Calculated properties

formula & symmetry & system & theory & remark & result \\
\hline
YCoIn$_2$ & #63 & - & r2SCAN & - & electronic density of states at the Fermi level N(E$_F$) 0.62 per eV per atom \\
Y6AgTe5 & C2/m & - & r2SCAN+rVV10 & metallic, and in good metals electrons carry most of the heat & B/G 1.78; longitudinal wave speed c$_L$ 4.13 km s⁻¹; transverse sound velocity 2.34 km s⁻¹; average speed of sound 2.60 km s⁻¹; Debye temperature (Θ$_D$) 253 K; minimum phonon thermal conductivity 0.52 W m⁻¹ K⁻¹ \\
C$_{13}$H$_8$Cu$_2$N$_2$O$_5$ & #15 & - & r2SCAN+rVV10 & - & formation enthalpy -0.29 eV/atom \\
FrCmTe$_2$ & #166 & - & r2SCAN+rVV10 & - & main component V$_{zz}$ of the EFG tensor at Fr -26.6 ×10²¹ V/m²; Fr quadrupolar asymmetry parameter η$_Q$ 0.00; main component V$_{zz}$ of the EFG tensor at Te -0.26 ×10²¹ V/m²; Te quadrupolar asymmetry parameter η$_Q$ 0.27 \\
OsSbTe & #14 & - & r2SCAN shifted to the HSE06 gap & - & index of refraction along b at a wavelength of 589 nm 4.61; refractive index at 589 nm nearly normal to the ab plane 4.60; refractive index at 589 nm for light polarized at 6° to a 4.99 \\
HfGe & Pnma & - & r2SCAN & - & density of states at the Fermi level with spin-orbit coupling 0.14 per eV per atom \\
NaTl$_2$SnBr$_5$ & #36 & - & r2SCAN+rVV10 & - & formation enthalpy -1.04 eV/atom \\
SrPd$_2$P$_4$ & #70 & - & r2SCAN & - & ε$_2$ at 3 eV excluding the intraband (Drude) term 9.5; ε$_2$ at 5 eV excluding the intraband (Drude) term 7.6 \\
Sr$_2$Ga$_7$Ge & #115 & - & r2SCAN & - & size of the Ge NMR quadrupolar coupling C$_Q$ 46.8 MHz; highest Ge NQR frequency 7.79 MHz \\
RbSr2PuBr8 & P2/m & - & HSE06 & - & calculated band-gap energy 3.43 eV \\
EuZrSe$_3$ & #62 & 151Eu Mössbauer spectrum & r2SCAN & - & Eu IS vs. EuF$_3$ -12.0 mm/s; Eu quadrupole coupling constant -4.34 mm/s; main component V$_{zz}$ of the EFG tensor at Eu -3.46 ×10²¹ V/m²; Eu quadrupolar asymmetry parameter η$_Q$ 0.30 \\
FrAu & Pm-3m & - & r2SCAN & - & valence-band separation E$_{v1}$ − E$_{v2}$ 1.69 eV \\
AgVI$_4$ & #12 & - & r2SCAN+U+rVV10 & - & absolute local spin moment on V including SOC 2.47 Bohr magnetons; total spin moment (SOC included) 2.09 μB per formula unit \\
W3Al2Si4 & C2 & - & r2SCAN & - & C44 150 GPa; C55 131 GPa; C66 172 GPa; C15 2.1 GPa; C25 -1.5 GPa; C35 3.3 GPa \\
K$_2$MnPO$_3$F$_4$ & #14 & - & r2SCAN+U & - & hole effective mass along b 3.0 m_0 \\
InP5 & Pmc21 & - & r2SCAN+rVV10 & - & In 5s PDOS per atom integrated over occupied states 1.7; barycentre of the filled part of the In 5s band referenced to the valence band edge E$_v$ -3.49 eV; In 5p PDOS per atom integrated over occupied states 1.3; barycentre of the filled part of the In 5p band referenced to the valence band edge E$_v$ -4.26 eV; P 3p PDOS per atom integrated over occupied states 3.3; barycentre of the filled part of the P 3p band referenced to the valence band edge E$_v$ -4.57 eV \\
K$_3$DyBi$_2$Se$_6$ & #12 & - & r2SCAN+rVV10 & - & electron DOS effective mass 0.91 m_0; effective density of states for electrons at room temperature 2.2e+19 cm⁻³; energy separation to the next conduction band 0.84 eV; hole effective mass m$_p$* 0.87 m_0; density of states effective mass of holes 5.6 m_0; valence band effective density of states N$_v$ at room temperature 3.4e+20 cm⁻³ \\
CuAu$_3$Ga & #2 & - & r2SCAN & - & shear modulus of elasticity 19.0 GPa; elastic modulus 54.6 GPa; lateral contraction ratio ν 0.43; density 15.1 g/cm3; bulk modulus of elasticity 139 GPa; universal anisotropy factor A$_U$ 3.7 \\
SrCrF$_6$ & #148 & - & r2SCAN+U & - & electron DOS effective mass 4.7 m_0; effective density of states for electrons at room temperature 2.5e+20 cm⁻³; energy distance to the next-lowest conduction band with the same spin orientation 2.88 eV; absolute energy difference between the majority- and minority-spin conduction band edges 1.53 eV; hole effective mass m$_p$* 12 m_0; density of states effective mass of holes 12 m_0 \\
CaZnAsCl & #166 & - & r2SCAN+rVV10 & - & main component V$_{zz}$ of the EFG tensor at Cl -1.79 ×10²¹ V/m²; Cl quadrupolar asymmetry parameter η$_Q$ 0.00; size of the Cl NMR quadrupolar coupling C$_Q$ 3.54 MHz; highest Cl NQR frequency 1.77 MHz \\
YScCuZn & #216 & - & r2SCAN & - & ε$_2$ at 3 eV excluding the intraband (Drude) term 7.9; ε$_2$ at 5 eV excluding the intraband (Drude) term 6.7 \\
C12H10Br4Hg2N4 & P-1 & - & HSE06 & - & calculated direct gap E$_g$^dir 2.85 eV; calculated SOC-corrected band gap 2.70 eV; calculated minimum direct band gap with spin-orbit coupling 2.75 eV \\
La2Pd3SnGe4 & P-4m2 & - & r2SCAN & - & ε$_2$ at 0.5 eV excluding the intraband (Drude) term 59; ε$_2$ at 0.75 eV excluding the intraband (Drude) term 31; ε$_2$ at 1 eV excluding the intraband (Drude) term 27; ε$_2$ at 1.25 eV excluding the intraband (Drude) term 26; ε$_2$ at 1.5 eV excluding the intraband (Drude) term 21; ε$_2$ at 2 eV excluding the intraband (Drude) term 23 \\
SrHfZrIr2 & I-4m2 & - & r2SCAN & - & shear modulus of elasticity 32.0 GPa; elastic modulus 88.0 GPa; lateral contraction ratio ν 0.38; density 10.8 g/cm3; bulk modulus of elasticity 119 GPa; universal anisotropy factor A$_U$ 0.62 \\
Ag$_3$As$_{11}$ & #8 & - & r2SCAN+rVV10 shifted to the HSE06 gap & - & refractive index (589 nm, 16° from c) 4.67; index of refraction along b at a wavelength of 589 nm 4.65; refractive index at 589 nm for light polarized at 14° to a 4.85 \\
Zr$_4$Ru$_3$Pd & #47 & - & r2SCAN & - & spectral reflectance R(λ) at 450 nm 45 %; spectral reflectance R(λ) at 550 nm 47 %; spectral reflectance R(λ) at 633 nm 52 %; spectral reflectance R(λ) at 650 nm 52 % \\
Tm$_4$O$_4$(BO$_3$)Cl & #14 & - & r2SCAN & - & Cl 3p PDOS per atom integrated over occupied states 5.5; barycentre of the filled part of the Cl 3p band referenced to the valence band edge E$_v$ -1.92 eV \\
Rh2NbGe & I4/mmm & - & r2SCAN & - & Ge 4p PDOS per atom integrated over occupied states 2.9; band center ε_4p − E$_F$ of occupied Ge states -4.40 eV \\
C$_{10}$H$_{12}$La$_2$O$_{16}$ & #14 & - & r2SCAN+rVV10 & - & valence-band separation E$_{v1}$ − E$_{v2}$ 0.00 eV \\
La$_3$Pt$_2$Zn$_9$ & #71 & - & r2SCAN & - & unscreened plasma frequency 3.64 eV; root mean square (RMS) electron velocity on the Fermi surface 4.88 ×10⁵ m/s; ρλ 19.5 ×10⁻¹⁶ Ω m²; lowest free-carrier plasma energy 2.82 eV; maximum plasma frequency 4.45 eV; product of bulk resistivity and mean free path (ρ$_{0λ}$) along the optimal axis 13.6 ×10⁻¹⁶ Ω m² \\
AuCu3-type TmTl$_3$ & - & - & r2SCAN & - & unscreened intraband plasma energy 6.79 eV; lowest plasmon energy ħω_pl 10.82 eV; quasi-static Q$_{LSPR}$ (−ε$_1$/ε$_2$) at 633 nm 1.3; solar-weighted absorptance of an optically thick sample 22 %; fraction of daylight transmitted by a 10-nm-thick film 25 %; ⟨ε$_2$^inter⟩ (800–2500 nm) 50 \\
La$_2$MgIn$_8$ & #123 & - & r2SCAN & - & unscreened plasma frequency 4.83 eV; root mean square (RMS) electron velocity on the Fermi surface 7.26 ×10⁵ m/s; ρλ 16.6 ×10⁻¹⁶ Ω m²; lowest free-carrier plasma energy 4.70 eV; maximum plasma frequency 4.89 eV; product of bulk resistivity and mean free path (ρ$_{0λ}$) along the optimal axis 16.6 ×10⁻¹⁶ Ω m² \\